Simulation summary

A Hf atom (bonded to 3 N and 5 C) of intact adsorbed HfCp(NMe2)3 on bare Al(111) (coverage 0.91 per nm²) was studied in RPBE ΔSCF on r2SCAN+rVV10 geometries (remark: its lab check passed, but had no case like this; its calibration, in a metal, may not carry over; the hole is probably overscreened in this small cell; a charge-transfer final state, so the main line may lie higher; less sure for a transition metal in a compound), where its binding energy of the Hf 4f7/2 photoemission line (zero at the Fermi level, calibrated using one measured line) equals 16.36 eV.

A Hf atom (bonded to 4 I, and to 2 O of the surface) of intact adsorbed HfI4 on clean (-111)-oriented monoclinic ZrO2 surface (coverage 0.75 per nm²) was studied in PBEsol ΔSCF on r2SCAN+rVV10 geometries (remark: its lab check passed, but had no case like this; its calibration, in a metal, may not carry over; less sure for a transition metal in a compound), where its Hf 4f7/2 core ionization energy (relative to the vacuum level of the surface with no adsorbate, calibrated using one experimental peak) equals 21.32 eV.